Simulation summary

r2SCAN predicts that a (100) slab of tetragonal Co4GaMn3 (space group I4/mmm) (slab: large) has a r²SCAN adsorption energy of H2O of -0.43 eV, a r²SCAN adsorption energy of NH3 of -0.80 eV and a ΔE_ad(H2O) − ΔE_ad(NH3) from DFT with r²SCAN of 0.371 eV.
r2SCAN predicts that a (001) slab of orthorhombic FeMo3Ta4 (space group Pmmm) has a r²SCAN adsorption energy of H2O of -0.81 eV, a r²SCAN adsorption energy of NH3 of -1.15 eV and a ΔE_ad(H2O) − ΔE_ad(NH3) from DFT with r²SCAN of 0.336 eV.
r2SCAN gives a (100) slab of tetragonal AgAsIn2Te2 (space group I-4m2) a r²SCAN adsorption energy of H2O of -1.02 eV.
r2SCAN gives a (31-1) slab of monoclinic Mn5O8 (space group C2/m) a r²SCAN adsorption energy of H2O of -0.78 eV.
r2SCAN predicts that the (0001) surface of Y2Cu17 (space group R-3m) (slab: large) has a r²SCAN adsorption energy of H2O of -0.98 eV, a r²SCAN adsorption energy of NH3 of -1.16 eV and a ΔE_ad(H2O) − ΔE_ad(NH3) from DFT with r²SCAN of 0.178 eV.
r2SCAN gives a (110) slab of orthorhombic Ag3BaMg2 (space group Cmcm) a r²SCAN adsorption energy of H2O of -0.70 eV, a r²SCAN adsorption energy of NH3 of -0.72 eV and a ΔE_ad(H2O) − ΔE_ad(NH3) from DFT with r²SCAN of 0.017 eV.
r2SCAN gives a (010) slab of orthorhombic Cu6Ga6Y (space group Immm) (slab: large) a r²SCAN adsorption energy of H2O of -0.92 eV, a r²SCAN adsorption energy of NH3 of -1.16 eV and a ΔE_ad(H2O) − ΔE_ad(NH3) from DFT with r²SCAN of 0.235 eV.
r2SCAN gives a (115) slab of tetragonal Ni15Sb4Zr (space group P4/mmm) a r²SCAN adsorption energy of H2O of -0.98 eV, a r²SCAN adsorption energy of NH3 of -1.20 eV and a ΔE_ad(H2O) − ΔE_ad(NH3) from DFT with r²SCAN of 0.225 eV.
r2SCAN gives a (0001) slab of 4H-Ag a r²SCAN adsorption energy of H2O of -0.23 eV, a r²SCAN adsorption energy of NH3 of -0.39 eV and a ΔE_ad(H2O) − ΔE_ad(NH3) from DFT with r²SCAN of 0.151 eV.
r2SCAN gives the (001) surface of Ruddlesden-Popper Sr3Mo2O7 (space group I4/mmm) a r²SCAN adsorption energy of H2O of -1.12 eV, a r²SCAN adsorption energy of NH3 of -0.70 eV and a ΔE_ad(H2O) − ΔE_ad(NH3) from DFT with r²SCAN of -0.414 eV.
r2SCAN gives the (001) surface of Ag3Cd (space group P4/mmm) (slab: large) a r²SCAN adsorption energy of H2O of -0.27 eV, a r²SCAN adsorption energy of NH3 of -0.38 eV and a ΔE_ad(H2O) − ΔE_ad(NH3) from DFT with r²SCAN of 0.11 eV.
r2SCAN predicts that a (10-1) slab of monoclinic CoFeSi2 (space group P21) (slab: large) has a r²SCAN adsorption energy of H2O of -0.29 eV, a r²SCAN adsorption energy of NH3 of -0.72 eV and a ΔE_ad(H2O) − ΔE_ad(NH3) from DFT with r²SCAN of 0.428 eV.
r2SCAN predicts that a (111) slab of cubic MgPRu2 (space group Fm-3m) (slab: large) has a r²SCAN adsorption energy of H2O of -1.00 eV, a r²SCAN adsorption energy of NH3 of -1.10 eV and a ΔE_ad(H2O) − ΔE_ad(NH3) from DFT with r²SCAN of 0.108 eV.
r2SCAN predicts that a (10-11) slab of rhombohedral Ni3O8 (space group R-3) has a r²SCAN adsorption energy of H2O of -0.77 eV, a r²SCAN adsorption energy of NH3 of -1.16 eV and a ΔE_ad(H2O) − ΔE_ad(NH3) from DFT with r²SCAN of 0.396 eV.
r2SCAN gives a (121) slab of orthorhombic AlCuPu (space group Imma) a r²SCAN adsorption energy of H2O of -0.88 eV, a r²SCAN adsorption energy of NH3 of -0.97 eV and a ΔE_ad(H2O) − ΔE_ad(NH3) from DFT with r²SCAN of 0.091 eV.
r2SCAN predicts that a (001) slab of tetragonal Cu3Ta (space group P4/mmm) has a r²SCAN adsorption energy of H2O of -0.44 eV, a r²SCAN adsorption energy of NH3 of -0.69 eV and a ΔE_ad(H2O) − ΔE_ad(NH3) from DFT with r²SCAN of 0.252 eV.
r2SCAN gives the (110) surface of Ba3Cu4Sb4 (space group Immm) (slab: large) a r²SCAN adsorption energy of H2O of -0.79 eV, a r²SCAN adsorption energy of NH3 of -0.74 eV and a ΔE_ad(H2O) − ΔE_ad(NH3) from DFT with r²SCAN of -0.052 eV.
r2SCAN gives a (001) slab of tetragonal CaIr2Si (space group I41/amd) a r²SCAN adsorption energy of H2O of -0.74 eV, a r²SCAN adsorption energy of NH3 of -1.14 eV and a ΔE_ad(H2O) − ΔE_ad(NH3) from DFT with r²SCAN of 0.404 eV.
r2SCAN predicts that the (110) surface of γ′-Ni3Al (space group Pm-3m) (slab: large) has a r²SCAN adsorption energy of H2O of -0.63 eV, a r²SCAN adsorption energy of NH3 of -1.08 eV and a ΔE_ad(H2O) − ΔE_ad(NH3) from DFT with r²SCAN of 0.45 eV.
r2SCAN predicts that a (001) slab of monoclinic GaNbO4 (space group C2/m) (slab: large) has a r²SCAN adsorption energy of H2O of -0.97 eV, a r²SCAN adsorption energy of NH3 of -1.01 eV and a ΔE_ad(H2O) − ΔE_ad(NH3) from DFT with r²SCAN of 0.040 eV.
r2SCAN gives a (0001) slab of hexagonal RhRu3 (space group P63/mmc) a r²SCAN adsorption energy of H2O of -0.55 eV, a r²SCAN adsorption energy of NH3 of -1.07 eV and a ΔE_ad(H2O) − ΔE_ad(NH3) from DFT with r²SCAN of 0.52 eV.
r2SCAN gives orthorhombic Ag9La2Mg3 (space group C222) a r²SCAN adsorption energy of H2O of -0.84 eV, a r²SCAN adsorption energy of NH3 of -0.93 eV and a ΔE_ad(H2O) − ΔE_ad(NH3) from DFT with r²SCAN of 0.096 eV.
r2SCAN gives a (0001) slab of delafossite AgNiO2 (space group R-3m) (slab: large) a r²SCAN adsorption energy of H2O of -0.51 eV.
r2SCAN gives the (001) surface of Cu7Ag2 (space group I4/mmm) a r²SCAN adsorption energy of H2O of -0.25 eV, a r²SCAN adsorption energy of NH3 of -0.36 eV and a ΔE_ad(H2O) − ΔE_ad(NH3) from DFT with r²SCAN of 0.113 eV.
r2SCAN predicts that m-B3Ni4 has a r²SCAN adsorption energy of H2O of -0.71 eV, a r²SCAN adsorption energy of NH3 of -1.19 eV and a ΔE_ad(H2O) − ΔE_ad(NH3) from DFT with r²SCAN of 0.476 eV.
r2SCAN gives a (42-1) slab of monoclinic Er2MoO6 (space group C2/c) (slab: large) a r²SCAN adsorption energy of H2O of -1.46 eV.
r2SCAN predicts that a (0001) slab of rhombohedral CoFe2Lu (space group R-3m) has a r²SCAN adsorption energy of H2O of -0.95 eV, a r²SCAN adsorption energy of NH3 of -1.01 eV and a ΔE_ad(H2O) − ΔE_ad(NH3) from DFT with r²SCAN of 0.059 eV.
r2SCAN gives a (110) slab of orthorhombic IrNiSi2 (space group Pmc21) a r²SCAN adsorption energy of H2O of -0.71 eV, a r²SCAN adsorption energy of NH3 of -1.23 eV and a ΔE_ad(H2O) − ΔE_ad(NH3) from DFT with r²SCAN of 0.526 eV.
r2SCAN gives a (131) slab of orthorhombic Co5Mn (space group Cmmm) a r²SCAN adsorption energy of H2O of -0.65 eV.
r2SCAN gives the (102) surface of WGe2 (space group Pnma) a r²SCAN adsorption energy of H2O of -0.44 eV, a r²SCAN adsorption energy of NH3 of -0.89 eV and a ΔE_ad(H2O) − ΔE_ad(NH3) from DFT with r²SCAN of 0.453 eV.
r2SCAN gives a (010) slab of orthorhombic GeNi3S (space group Pmc21) a r²SCAN adsorption energy of H2O of -0.67 eV, a r²SCAN adsorption energy of NH3 of -1.07 eV and a ΔE_ad(H2O) − ΔE_ad(NH3) from DFT with r²SCAN of 0.394 eV.